{"compound": "the reaction H2O* + F* → HF* + OH* on Rh(100)", "method": "optB88-vdW//rev-vdW-DF2", "remark": "not checked against measurements", "reaction energy at infinite separation of the adsorbed species [eV]": 0.17}
{"compound": "otherwise clean Si₀.₅Ge₀.₅(001)(2×1) of an unrelaxed epilayer lattice-locked to silicon, −2.0% biaxial strain", "system": "reaction Ge2H5* → GeH2* + GeH3* (decomposition of an adsorbed fragment; the group's GeH3 moves to a surface Si atom that is three or more bonds from its site, and its Ge atom bonds to a surface Ge atom that is two bonds from its site) at the two atoms of one dimer (Si-Ge2H5 and Si-H), lateral cell area of 2.36 nm²", "method": "HSE06-D3(BJ)//r2SCAN+rVV10", "remark": "not checked against measurements; a bare dimer is flat rather than buckled in some state; a state with two lone dangling bonds may have a lower, spin-polarized form; its electronic state is in doubt; one random arrangement of the alloy; other bonds change too; the surface rearranged as it relaxed", "energy of the products relative to the reactants [eV]": 0.12}
{"compound": "elementary step AlH₃F* → AlH₃* + F* on D0₂₃-type ZrAl₃(110) with Al termination", "method": "RPBE//rev-vdW-DF2", "remark": "this method puts whole depositions too far uphill", "reaction energy at infinite separation of the adsorbed species [eV]": -0.29}
{"compound": "reaction TaHCp2(NH)* → TaHCp2* + NH* on N-terminated ε-TaN(10-11)", "method": "r2SCAN+rVV10//rev-vdW-DF2", "remark": "this method puts whole depositions too far uphill; an adsorbate's ring lies on the surface, and has nearly left its metal", "reaction energy at infinite separation of the adsorbed species [eV]": -0.43}
{"compound": "formation of SiH₃SiH₂SiH₂* and H* from Si₃H₈* on the Ni/Si-terminated NiSi(111) slab with CH₂CHCH₂ preadsorbed at a surface density of 1.7 nm⁻²", "system": "lateral cell area: 1.16 nm²", "method": "RPBE//rev-vdW-DF2", "remark": "not checked against measurements", "reaction energy at infinite separation of the adsorbed species [eV]": -1.12}
{"compound": "conversion of surface-bound CH₃OH to surface-bound CH₃O and one H adatom on Ru(0001) with acac preadsorbed at an areal density of 2.5 nm⁻²", "system": "1.59 nm² cell, acac: acetylacetonate", "method": "RPBE//rev-vdW-DF2", "remark": "not checked against measurements", "reaction energy at infinite separation of the adsorbed species [eV]": -0.79}
{"compound": "dissociation of adsorbed cyclo[CCCH₂CH₂CCCH₂CH₂] into cyclo[CCCH₂CH₂CCCH₂CH]* and H* on Ir(100)", "method": "optB88-vdW//rev-vdW-DF2", "remark": "not checked against measurements", "reaction energy at infinite separation of the adsorbed species [eV]": -0.10}
{"compound": "reaction Mo(N(CH3)2)* → Mo(CH3NCH2)* + H* on Mo/Si-terminated tetragonal MoSi2(110)", "method": "optB88-vdW//rev-vdW-DF2", "remark": "this method puts whole depositions too far uphill", "reaction energy at infinite separation of the adsorbed species [eV]": 0.36}
{"compound": "the reaction SiCH2CHCH2* → CH2CHCH2* + Si* on Co/Si-terminated CoSi2(110)", "method": "RPBE//rev-vdW-DF2", "remark": "not checked against measurements", "reaction energy at infinite separation of the adsorbed species [eV]": 0.32}
{"compound": "amorphous SiO₂ surface with 4.1 OH nm⁻²", "system": "etch step (*O)3Si(OH) + HF(g) → (*O)2SiF(OH) + *OH (HF breaking the Si-O back bond, with a neighbouring group of the surface as the proton's relay), Si site with initial Si–O bond lengths of 1.60, 1.63, 1.64 and 1.64 Å, cell area 1.45 nm²", "method": "ωB97M-V//r2SCAN+rVV10", "remark": "not checked against measurements; one patch of a glass that a learned potential made; one site of one small amorphous model; the surface is metastable, as it has a lower form", "reaction energy ΔEr from the isolated reactants to the product [eV]": 0.10, "ΔE (separated reactants → product, best site) [eV]": -1.64}
{"compound": "AlH2(Cp)* → AlH₂* + (Cp)* on Al/Ru-terminated RuAl(110)", "method": "r2SCAN+rVV10//rev-vdW-DF2", "remark": "this method puts whole depositions too far uphill; an adsorbate's ring lies on the surface, and has nearly left its metal; the slab's lower magnetic state isn't used", "reaction energy at infinite separation of the adsorbed species [eV]": 0.10}
{"compound": "splitting of chemisorbed CH₃CH₂CH into adsorbed CH₃CH₂C and a hydrogen adatom on Si-terminated Mo₅Si₃(110)", "method": "rev-vdW-DF2", "remark": "not checked against measurements", "reaction energy at infinite separation of the adsorbed species [eV]": -0.38}
{"compound": "reaction HI* + O* → OH* + I* on Al/Cu-terminated θ-CuAl2(101)", "method": "r2SCAN+rVV10//rev-vdW-DF2", "remark": "not checked against measurements", "reaction energy at infinite separation of the adsorbed species [eV]": -1.28}
{"compound": "the reaction Si2H6* + F* → SiH3SiH2* + HF* on Si/Ti-terminated Ti5Si3(0001)", "method": "RPBE//rev-vdW-DF2", "remark": "not checked against measurements; the program warned about an electronic state", "reaction energy at infinite separation of the adsorbed species [eV]": 1.91}
{"compound": "GeSe with an amorphous structure", "system": "reaction Ge-Ge + HCl → Ge-Cl + H-Ge of one molecule with one Ge-Ge bond, at one 2.52 Å bond picked as typical, with the attacked Ge bonded to 4 Ge, and the leaving Ge to 2 Se and 2 Ge at angles of 85°, 114° and 120° to the bond", "method": "r2SCAN+rVV10", "remark": "this method missed its lab check on reaction energies; a learned potential made the glass; other bonds change too", "energy change on reaction, starting from the free gas and the gas-free glass (negative when favoured) [eV]": 1.29}
{"compound": "reaction Cu(P(CH3)3)(acac)* + H* → Cu(P(CH3)3)* + Hacac* on Al/Cu-terminated η2-CuAl(001) (axes b < c < a)", "system": "Hacac: acetylacetone (enol), acac: acetylacetonate", "method": "r2SCAN+rVV10//rev-vdW-DF2", "remark": "this method puts whole depositions too far uphill", "reaction energy at infinite separation of the adsorbed species [eV]": -0.32}